DFT results

polar orthorhombic (Pca21) ZrO2 with Y on 6.25% of the cation sites and Nb on 6.25% of the cation sites, zero external stress, single Zr28Y2Nb2O64 SQS cell, concerted ferroelectric switching by O migration across the cation layers via Pbcm
functional: r2SCAN+rVV10
remark: not checked against measurements
polarisation switching barrier: 122.6 meV per formula unit
ΔE between final and initial polarization states, E_final − E_initial, with dopants kept on their original sites: 0.6 meV per formula unit
½ΔP on switching, c-axis component: 66.7 μC cm⁻²

cubic ZnTe [F-43m], F_Te at the (111) intrinsic stacking fault, in the q = +1 charge state
functional: PBEsol on r2SCAN geometries
remark: not checked against measurements
dopant segregation energy at the site closest to the fault plane, taken from the side of the polar fault with the lower dopant energy, negative values meaning segregation is favored: 0.000 eV

an O vacancy with added 2 F near the interface of amorphous HfO2 on amorphous InGaZnO4, 2.4 Å into the amorphous InGaZnO4 from interface 1
functional: DFT-HSE06
remark: one site in one model; includes a wider rearrangement of the stack; a lower structure may be missing; not checked against measurements
−ΔE for the capture of 2 free F atoms, EF at the VBM of a-InGaZnO4: 2.91 eV
binding energy of 2 F relative to free atoms (positive = bound), with the Fermi level at midgap of amorphous InGaZnO4: 5.53 eV
E_bind(2 F) referenced to free atoms, positive for binding, at EF = EC of a-InGaZnO4: 8.15 eV

gas-phase reaction MoO2Br2 + SiH(OSiH3)3 → MoH(O)2Br + SiBr(OSiH3)3, second reactant: a molecular model of a hydride; surface modeled: silica
functional: transition-state theory with Eckart tunneling on r2SCAN-D4//ωB97X-D3(BJ)
remark: not checked against measurements
log₁₀ of the second-order rate constant (cm³ molecule⁻¹ s⁻¹) in the infinite-pressure limit at 100 °C: -30.1
log₁₀ of the second-order rate constant (cm³ molecule⁻¹ s⁻¹) in the infinite-pressure limit at 200 °C: -27.1
log₁₀ of the second-order rate constant (cm³ molecule⁻¹ s⁻¹) in the infinite-pressure limit at 300 °C: -25.2
log₁₀ of the second-order rate constant (cm³ molecule⁻¹ s⁻¹) in the infinite-pressure limit at 400 °C: -23.8

CuInP2S6-structured CuInP2S6 in the monolayer limit, under -4% biaxial strain, homogeneous polarization switching with fixed lattice constants
functional: r2SCAN+rVV10
remark: not checked against measurements
switching barrier: 86.85 meV per 10-atom cell

adsorbed Mo cluster of size n = 4 on Co(0001), unreacted with the surface
functional: r2SCAN+rVV10
remark: this method missed its lab check
energy of the heaped or upright form less the flat-lying form: 1.60 eV

reaction [Ga(NH3)5(H2O)]³⁺ + NH3 ⇌ [Ga(NH3)6]³⁺ + H2O in aqueous solution
functional: ωB97M-V/SMD//B3LYP-D4 with 12 explicit outer waters
remark: this method missed its lab check; the method's mean absolute error on like measurements is 1.8 log units
log10 of the stability constant at 25 °C: 3.0
standard Gibbs free energy change for the reaction at 25 °C: -17.1 kJ/mol

Ru (0001), bare, reaction Ru(EtCp)2 → C14H17Ru* + H* (by C-H scission; Ru(EtCp)2 = bis(ethylcyclopentadienyl)ruthenium) at a full inhibitor layer of butylphosphonic acid (bound by BuPO3H2 → PC4H10O3* + ½ H2; 5.7 per nm²), 1.57 nm² supercell, gas pressure 10 Pa
functional: transition-state theory on r2SCAN+rVV10
remark: not checked against measurements; a structure isn't fully relaxed; a surface atom is drawn up, over an unknown barrier; from a constrained structure, not a true saddle; the reference layer relaxed to a lower form; with estimated vibrations
log10 of the prefactor of the reaction from the adsorbed state in s⁻¹ at 250 °C: 12.8
log10 of the rate constant from the adsorbed state in s⁻¹ at 250 °C: -66.0

low-density amorphous InGaZnO4 (4.75 g/cm³), Zn atom (bonded to 3 O; 2.67 Å from the defect) at interstitial H (charge -1; as a hydroxyl; nearest metals Ga at 2.4 Å, Zn at 2.7 Å, In at 2.7 Å, In at 2.9 Å and Ga at 2.9 Å)
functional: DFT-r2SCAN
remark: such values missed their lab check; a learned potential made the glass; it may ionize in a larger cell; metals trap two of the electrons, and in HSE06 such forms are almost never as stable as charge +1
QCC C_Q for Zn-67: 48.4 MHz
quadrupolar asymmetry: 0.54

the gas-phase dissociative electron attachment e⁻ + ScCl2Br → ScClBr + Cl⁻
functional: PBE0-D3(BJ)//ωB97X-D3(BJ)
remark: not checked against measurements
thermodynamic threshold (T = 0 K): 1.64 eV

N2 adsorbed on Ir(111) precovered with 3.9 NH per nm², 1.03 nm² cell
functional: rev-vdW-DF2
remark: the layer rearranges into a lower form than its reference; the search may have missed a lower arrangement of the layer
shortest N-Ir distance (adsorbate N, surface Ir): 1.91 Å
internal N-N bond length of the adsorbate: 1.12 Å

pseudomorphic Re film on Al(111)
functional: rev-vdW-DF2
remark: the same calculation in r2SCAN+rVV10 missed its lab check on wetting
per-atom energy of deposited monolayer 1 relative to the unstrained bulk metal (negative if the film wets the substrate): 1.09 eV
incremental formation energy per atom of layer 2 vs. unstrained bulk metal: -0.44 eV
incremental formation energy per atom of layer 3 vs. unstrained bulk metal: 0.30 eV
difference in surface energy between the 1 ML-covered and clean substrate, film atoms referenced to the bulk metal: 2.46 J/m²
cohesive energy per atom of the first monolayer on the substrate, including film–substrate bonding, vs. free atoms (positive = bound): 7.00 eV
ΔE_bury per atom (first ML beneath one substrate layer): -1.08 eV